Relaxed structures from a DFT study of these cases:
- a Si dangling bond (backed by two Si and one O) with added O near the interface of HfO2/SiO2 on Si(001)
- a Si dangling bond (backed by two Si and one O) near the interface of HfO2/SiO2 on Si(001)

They can include metastable forms and reference structures, such as a clean host or a free molecule. Learned potentials proposed many of the starting structures, and made any amorphous part.

A periodic cell (H3Hf33O131Si122, charge -1), relaxed in HSE06:
289
Lattice="10.8885 0 0 0 10.8885 0 1.0762 -0.3654 37.9438" pbc="T T T"
O 2.826 2.676 0.174
O 8.286 8.07 0.226
Si 4.004 3.798 0.308
Si 9.434 9.216 0.276
Si 1.563 1.681 0.428
Si 1.97 7.002 0.374
Si 7.167 6.929 0.506
Si 4.067 9.345 0.453
Si 7.472 1.747 0.583
Si 9.135 3.522 0.641
Si 2.782 0.002 1.642
Si 0.203 8.085 1.555
Si 5.631 2.717 1.674
Si 2.981 5.407 1.724
Si 8.439 10.848 1.722
Si 8.257 5.334 1.817
Si 5.593 8.136 1.762
Si 0.061 2.7 1.867
Si 4.225 1.323 3.002
Si 9.739 6.737 3.014
Si 1.48 9.471 3.014
Si 1.515 4.102 3.082
Si 4.293 6.742 3.139
Si 6.99 9.516 3.063
Si 9.735 1.232 3.203
Si 6.876 4.046 3.174
Si 5.577 -0.038 4.402
Si 8.295 2.64 4.447
Si 2.874 2.68 4.394
Si 2.859 8.125 4.397
Si 8.351 8.104 4.386
Si 0.161 5.424 4.457
Si 5.585 5.401 4.549
Si 0.198 10.769 4.507
Si 1.545 1.308 5.8
Si 6.926 1.299 5.798
Si 4.193 4.018 5.823
Si 9.671 4.021 5.784
Si 1.514 6.783 5.799
Si 6.998 6.77 5.817
Si 9.677 9.434 5.815
Si 4.227 9.476 5.777
Si 11.03 2.655 7.144
Si 8.299 10.817 7.134
Si 2.884 -0.053 7.169
Si 5.576 2.662 7.155
Si 2.847 5.404 7.156
Si 8.326 5.373 7.172
Si 5.595 8.117 7.151
Si 11.03 8.089 7.182
Si 4.242 1.309 8.53
Si 9.648 1.291 8.502
Si 1.479 4.048 8.5
Si 6.933 4.013 8.522
Si 4.232 6.738 8.517
Si 9.678 6.724 8.545
Si 1.501 9.464 8.518
Si 6.961 9.468 8.515
Si 2.862 2.707 9.831
Si 5.618 -0.053 9.868
Si 10.982 -0.095 9.859
Si 8.284 2.644 9.881
Si 5.58 5.37 9.894
Si 11.021 5.366 9.912
Si 2.871 8.103 9.873
Si 8.292 8.078 9.881
Si 1.479 1.322 11.102
Si 9.616 4.015 11.248
Si 1.5 6.75 11.247
Si 4.277 9.459 11.199
Si 6.943 1.283 11.284
Si 4.198 4.033 11.267
Si 6.94 6.723 11.265
Si 9.63 9.422 11.268
Si 2.885 0.003 12.401
Si 10.999 2.599 12.495
Si 5.543 2.642 12.619
Si 2.864 5.436 12.636
Si 5.597 8.1 12.627
Si 11.019 8.08 12.63
Si 8.289 5.383 12.661
Si 8.24 10.734 12.658
Si 1.442 4.005 13.818
Si 1.591 9.537 13.756
Si 4.178 1.229 13.927
Si 9.699 1.174 13.888
Si 6.848 4.011 13.997
Si 4.174 6.846 14.049
Si 9.698 6.739 14.069
Si 6.905 9.405 14.135
Si 2.57 2.456 15.107
Si 8.495 2.735 15.081
Si 0.492 0.118 15.183
Si 3.195 8.691 15.224
Si 5.008 10.323 15.225
Si 10.771 4.989 15.266
Si 5.771 5.695 15.311
O 9.532 3.942 15.369
Si 8.137 7.823 15.482
O 1.464 1.357 15.591
O 6.986 6.697 15.722
O 3.083 3.211 16.436
O 8.126 2.011 16.491
H 5.303 -0.132 16.62
O 11.169 10.204 16.592
O 5.053 5.356 16.728
O 2.404 8.555 16.681
O 11.312 5.13 16.761
O 8.721 8.199 16.968
Si 1.21 9.262 17.554
O 6.74 3.716 17.765
Si 8.045 2.768 17.933
Si 2.741 3.197 18.031
Si 5.437 4.598 18.099
O 9.485 3.434 18.233
O 9.594 5.978 18.158
Si 9.582 7.555 18.218
O 11.088 8.179 18.185
Si 10.692 4.63 18.299
O 2.865 1.641 18.483
O 1.318 3.764 18.453
O 4.075 3.924 18.654
O 1.932 10.095 18.743
O 7.541 1.696 19.026
O 5.965 5.593 19.267
Si 2.133 0.637 19.489
O 8.881 7.997 19.655
O 0.658 1.229 19.831
O 10.762 4.903 19.982
O 6.702 10.205 19.973
Si 7.592 0.665 20.248
O 9.178 0.335 20.424
Si 6.455 5.251 20.767
O 2.972 0.528 20.868
Si 10.467 1.104 20.989
O 7.899 4.603 21.029
Si 9.183 8.106 21.234
Hf 6.054 8.884 21.265
O 5.357 4.243 21.445
O 6.451 6.732 21.464
Hf 9.857 4.598 21.581
O 10.379 9.016 21.628
O 7.135 1.283 21.659
O 3.295 5.826 21.651
O 10.13 2.513 21.802
O 4.222 8.29 21.893
O 9.337 6.659 22.027
O 2.924 3.2 22.124
O 1.615 7.796 22.12
O 7.861 8.663 22.102
Si 3.946 4.433 22.162
O 11.091 0.358 22.296
Si 3.065 7.256 22.351
O 5.443 10.331 22.566
Hf 3.188 1.087 22.742
O 11.313 4.877 23.082
Hf 0.744 9.314 23.11
Hf 7.615 6.669 23.304
O 2.643 10.023 23.296
Hf 6.621 0.902 23.522
O 4.934 1.994 23.569
O 1.636 1.893 23.682
O 3.875 4.659 23.821
O 6.495 5.053 23.811
Hf 10.473 1.641 23.864
O 8.449 2.056 23.984
O 8.879 4.952 23.972
O 3.379 7.266 24.029
O 5.913 7.642 24.049
Hf 1.88 3.901 24.119
Hf 4.493 9.238 24.106
O 11.496 7.902 24.633
O 10.676 -0.17 24.701
Hf 10.454 6.093 24.681
O 8.76 7.508 24.761
O 6.259 10.195 24.885
Hf 7.556 3.679 24.985
Hf 5.071 5.966 24.973
O 3.756 0.394 25.074
O 11.041 3.133 25.215
O 1.406 5.545 25.41
O 6.616 1.723 25.522
Hf 4.572 2.251 25.687
O 2.746 3.076 25.855
O 5.625 4.066 25.929
Hf 2.182 7.376 25.979
O 3.737 8.828 26.011
O 6.73 6.325 26.321
O 3.777 6.079 26.492
O 8.655 9.827 26.503
O 9.833 6.063 26.578
Hf 6.873 -0.186 26.735
Hf 8.337 7.631 26.75
Hf 10.572 10.508 26.744
O 1.501 0.841 26.849
O 8.016 3.803 26.903
O 1.308 9.183 26.852
Hf 3.061 10.529 26.892
O 9.972 1.528 27.035
Hf 0.965 2.777 27.105
O 4.722 0.965 27.347
O 6.545 8.885 27.556
Hf 6.537 4.963 27.872
O 1.954 6.948 28.041
O 9.995 7.98 28.015
O 7.293 1.188 28.179
O 10.421 3.969 28.186
O 2.267 3.828 28.296
Hf 8.904 2.555 28.366
O 4.93 3.733 28.463
Hf 3.398 5.518 28.467
O 8.058 6.207 28.528
Hf 9.99 5.913 28.711
O 5.233 6.451 28.829
O 10.652 10.381 28.84
O 2.801 9.758 28.863
Hf 0.85 8.563 28.951
Hf 5.616 1.927 29.183
O 0.937 1.917 29.363
O 7.314 3.504 29.404
Hf 5.786 8.383 29.37
O 5.423 10.53 29.645
O 3.749 1.552 29.893
O 11.086 6.982 30.099
Hf 2.375 3.016 30.178
O 9.282 1.906 30.259
O 2.905 5.153 30.356
O 7.385 8.238 30.37
Hf 3.629 10.41 30.513
Hf 10.907 0.526 30.559
O 9.557 4.665 30.769
O 4.441 8.528 30.897
O 0.915 9.396 30.867
O 5.873 2.52 31.245
Hf 7.944 3.269 31.383
O 1.958 0.874 31.597
O 1.09 3.722 31.659
Si 7.727 8.436 31.932
O 3.535 3.43 32.043
Si 10.605 4.518 31.975
O 7.088 4.944 32.092
Hf 11.174 7.897 32.118
O 2.415 7.251 32.25
O 9.187 7.877 32.185
O 9.899 0.121 32.262
O 7.483 9.981 32.31
Hf 2.535 5.222 32.434
Si 4.841 2.628 32.506
O 7.843 1.738 32.63
O 11.26 5.845 32.604
O 3.227 9.87 32.702
O 6.533 7.616 32.763
Si 8.434 0.275 32.911
O 4.251 1.155 32.879
O 4.749 5.986 32.935
Si 2.747 0.5 32.985
Hf 4.071 7.987 32.951
O 9.817 3.611 33.101
Si 6.395 5.967 33.092
O 5.422 3.323 33.863
O 11.178 8.716 33.936
O 1.918 0.794 34.304
O 2.458 5.223 34.399
O 8.282 0.08 34.535
O 7.188 5.851 34.514
Si 10.002 3.442 34.754
O 3.433 7.633 34.815
O 11.52 2.887 35.12
O 8.811 2.503 35.271
O 9.628 4.904 35.319
O 9.26 7.448 35.263
O 3.488 2.51 35.356
Si 5.11 2.779 35.382
Si 2.459 6.466 35.425
Si 10.754 8.126 35.364
O 6.213 1.568 35.504
Si 1.956 1.939 35.459
Si 8.477 6.052 35.489
Si 7.824 1.243 35.554
O 11.841 6.987 35.721
O 10.784 9.181 36.632
O 5.42 3.752 36.655
O 1.856 1.222 36.91
O 2.864 5.88 36.891
O 7.837 5.978 36.98
O 8.139 0.774 37.058
H 5.794 9.556 37.19
H 10.685 3.573 37.251
O 4.056 7.855 37.924

A periodic cell (H3Hf33O131Si122, net moment 1 μB), relaxed in HSE06:
289
Lattice="10.8885 0 0 0 10.8885 0 1.0762 -0.3654 37.9438" pbc="T T T"
O 2.862 2.712 0.167
O 8.326 8.103 0.22
Si 4.037 3.837 0.293
Si 9.469 9.255 0.266
Si 1.601 1.715 0.423
Si 2.012 7.044 0.371
Si 4.112 9.38 0.427
Si 7.207 6.964 0.5
Si 7.512 1.786 0.577
Si 9.179 3.561 0.621
Si 0.249 8.134 1.542
Si 2.834 0.04 1.621
Si 8.489 0.005 1.712
Si 5.677 2.768 1.66
Si 3.031 5.452 1.714
Si 5.638 8.181 1.746
Si 8.31 5.373 1.801
Si 0.105 2.748 1.855
Si 4.275 1.366 2.978
Si 9.79 6.782 2.993
Si 1.532 9.519 2.997
Si 7.039 9.561 3.043
Si 1.565 4.147 3.063
Si 4.344 6.79 3.125
Si 9.786 1.28 3.191
Si 6.928 4.093 3.159
Si 5.633 0.014 4.377
Si 2.93 2.728 4.369
Si 8.352 2.695 4.432
Si 0.217 5.476 4.432
Si 2.914 8.176 4.379
Si 8.407 8.153 4.361
Si 5.645 5.455 4.532
Si 0.258 10.823 4.49
Si 1.608 1.361 5.779
Si 6.981 1.352 5.771
Si 4.25 4.068 5.795
Si 9.736 4.08 5.764
Si 1.567 6.834 5.772
Si 7.06 6.826 5.795
Si 4.287 9.531 5.752
Si 9.734 9.484 5.787
Si 2.954 0.007 7.147
Si 8.36 -0.016 7.1
Si 0.215 2.717 7.119
Si 5.635 2.716 7.127
Si 2.908 5.46 7.122
Si 5.662 8.18 7.125
Si 8.395 5.438 7.151
Si 0.205 8.147 7.153
Si 9.713 1.35 8.456
Si 4.314 1.366 8.514
Si 1.561 4.103 8.479
Si 6.997 4.071 8.479
Si 4.29 6.8 8.473
Si 9.743 6.797 8.525
Si 1.571 9.518 8.483
Si 7.024 9.537 8.491
Si 11.054 -0.029 9.807
Si 8.341 2.69 9.83
Si 2.955 2.774 9.825
Si 5.644 5.434 9.837
Si 2.951 8.171 9.84
Si 5.69 0.01 9.862
Si 11.099 5.431 9.871
Si 8.366 8.169 9.864
Si 1.565 1.363 11.054
Si 9.678 4.067 11.165
Si 1.587 6.812 11.197
Si 6.974 6.811 11.193
Si 4.35 9.519 11.19
Si 9.705 9.535 11.246
Si 7.023 1.348 11.273
Si 4.318 4.097 11.256
Si 2.956 0.067 12.396
Si 11.048 2.636 12.413
Si 8.323 5.441 12.535
Si 5.676 2.722 12.645
Si 2.97 5.516 12.591
Si 5.672 8.159 12.625
Si 11.114 8.17 12.554
Si 8.332 -0.044 12.682
Si 1.538 4.021 13.65
Si 1.665 9.585 13.747
Si 4.272 1.303 13.907
Si 9.785 1.317 13.922
Si 9.703 6.816 13.851
Si 7.018 4.117 14.009
Si 4.245 6.905 14.055
Si 7.007 9.464 14.123
Si 2.608 2.517 15.063
Si 10.985 5.232 15.083
Si 0.555 0.168 15.158
Si 8.752 2.991 15.172
Si 3.27 8.752 15.227
Si 5.09 10.381 15.212
Si 5.857 5.755 15.301
Si 8.259 7.824 15.456
O 1.554 1.388 15.575
O 9.876 4.117 15.613
O 7.069 6.757 15.736
O 1.03 6.104 15.957
O 3.044 3.322 16.392
O 8.193 2.226 16.499
H 5.387 -0.068 16.604
O 11.21 10.244 16.559
O 5.14 5.391 16.709
O 2.544 8.723 16.712
O 8.934 8.086 16.927
Si 1.297 9.368 17.542
Si 2.58 3.398 17.943
O 6.479 3.543 17.903
Si 7.873 2.728 18.004
O 10 5.917 18.022
O 1.06 3.97 18.089
Si 5.318 4.644 18.12
Si 9.811 7.509 18.185
O 11.234 8.267 18.236
O 9.231 3.482 18.494
O 2.672 1.912 18.552
O 3.828 4.213 18.613
Si 10.507 4.509 18.648
O 1.949 10.282 18.707
O 7.475 1.498 18.947
O 5.942 5.571 19.291
Si 2.061 0.788 19.518
O 9.023 7.781 19.614
O 0.563 1.305 19.894
O 6.668 10.091 19.971
Si 7.536 0.56 20.246
O 10.721 4.74 20.223
O 9.129 0.276 20.451
Si 6.374 5.201 20.809
O 2.931 0.625 20.864
Si 10.391 1.055 21.057
O 7.813 4.549 21.096
Si 9.195 8.006 21.211
Hf 5.993 8.814 21.293
O 5.267 4.18 21.443
O 6.363 6.676 21.503
O 7.067 1.229 21.631
O 10.348 8.965 21.622
O 3.244 5.788 21.676
Hf 9.709 4.485 21.825
O 10.027 2.433 21.906
O 4.149 8.256 21.891
O 7.845 8.572 22.031
O 9.309 6.593 22.059
O 2.839 3.18 22.182
Si 3.878 4.397 22.202
O 1.554 7.732 22.155
O 11.047 0.302 22.335
Si 3.012 7.216 22.377
O 5.418 10.277 22.575
Hf 3.126 1.065 22.776
Hf 0.694 9.261 23.131
O 11.27 4.831 23.155
Hf 7.573 6.655 23.321
O 2.592 9.987 23.283
Hf 6.573 0.872 23.521
O 4.884 1.958 23.572
O 1.578 1.847 23.728
O 6.464 5.033 23.831
Hf 10.431 1.569 23.95
O 3.834 4.627 23.857
O 8.848 4.89 23.948
O 8.399 2.008 24.005
O 3.343 7.237 24.049
O 5.876 7.63 24.048
Hf 4.441 9.217 24.123
Hf 1.836 3.856 24.18
Hf 10.419 6.057 24.731
O 11.456 7.853 24.664
O 10.634 10.637 24.735
O 8.719 7.461 24.782
O 6.214 10.18 24.893
Hf 7.494 3.632 25.018
Hf 5.038 5.943 24.995
O 3.705 0.358 25.072
O 10.996 3.088 25.263
O 6.567 1.701 25.527
O 1.368 5.509 25.461
Hf 4.53 2.213 25.707
O 2.707 3.031 25.897
O 5.579 4.032 25.938
Hf 2.151 7.34 26.011
O 3.704 8.799 26.025
O 6.691 6.292 26.336
O 3.749 6.05 26.512
O 8.606 9.787 26.52
O 9.779 6.018 26.608
Hf 6.824 -0.222 26.752
Hf 8.295 7.601 26.782
Hf 10.524 10.45 26.788
O 1.453 0.795 26.863
O 7.979 3.774 26.915
O 1.277 9.143 26.875
Hf 3.017 10.494 26.912
O 9.925 1.477 27.048
Hf 0.931 2.732 27.161
O 4.685 0.924 27.351
O 6.502 8.848 27.565
Hf 6.504 4.939 27.901
O 9.97 7.952 28.022
O 1.936 6.922 28.069
O 7.254 1.159 28.183
O 10.379 3.933 28.207
O 2.234 3.806 28.324
Hf 8.866 2.517 28.382
O 4.902 3.703 28.477
Hf 3.373 5.489 28.494
O 8.02 6.192 28.551
Hf 9.952 5.878 28.745
O 5.211 6.42 28.85
O 2.77 9.735 28.876
O 10.618 10.346 28.871
Hf 0.828 8.53 28.976
Hf 5.588 1.899 29.203
O 0.917 1.887 29.366
O 7.292 3.483 29.415
Hf 5.764 8.357 29.393
O 5.397 10.506 29.654
O 3.723 1.527 29.905
O 11.059 6.955 30.113
Hf 2.352 2.991 30.205
O 9.26 1.884 30.27
O 2.889 5.125 30.38
O 7.372 8.235 30.381
Hf 3.6 10.385 30.527
Hf 10.887 0.502 30.583
O 9.539 4.656 30.771
O 4.413 8.504 30.904
O 0.904 9.374 30.884
O 5.852 2.503 31.25
Hf 7.924 3.254 31.401
O 1.939 0.86 31.611
O 1.065 3.701 31.672
Si 7.713 8.424 31.946
Si 10.584 4.506 31.981
O 3.513 3.405 32.064
O 7.072 4.932 32.1
Hf 11.161 7.877 32.138
O 9.172 7.863 32.199
O 9.88 0.109 32.28
O 2.401 7.229 32.263
O 7.466 9.967 32.331
Si 4.826 2.609 32.517
Hf 2.518 5.203 32.46
O 7.821 1.723 32.641
O 11.244 5.827 32.618
O 3.209 9.854 32.706
O 6.513 7.603 32.766
Si 8.414 0.262 32.931
O 4.242 1.133 32.887
Si 2.736 0.486 32.998
O 4.736 5.969 32.956
Hf 4.059 7.97 32.963
O 9.789 3.601 33.101
Si 6.383 5.954 33.105
O 5.426 3.311 33.86
O 11.184 8.716 33.938
O 1.917 0.789 34.32
O 2.442 5.223 34.422
O 7.189 5.851 34.52
O 8.27 0.078 34.554
Si 9.992 3.442 34.756
O 3.421 7.637 34.823
O 11.513 2.886 35.112
O 8.801 2.509 35.279
O 9.63 4.911 35.312
O 9.263 7.461 35.262
O 3.487 2.525 35.352
Si 5.111 2.787 35.385
Si 2.45 6.472 35.441
Si 10.755 8.138 35.37
O 6.206 1.571 35.525
Si 1.956 1.949 35.461
Si 8.483 6.062 35.488
Si 7.817 1.248 35.568
O 11.834 6.996 35.74
O 5.434 3.784 36.636
O 10.799 9.215 36.618
O 1.873 1.247 36.919
O 2.875 5.902 36.905
O 7.858 5.999 36.985
O 8.149 0.788 37.071
H 10.731 3.619 37.234
H 5.84 9.584 37.162
O 4.101 7.887 37.903
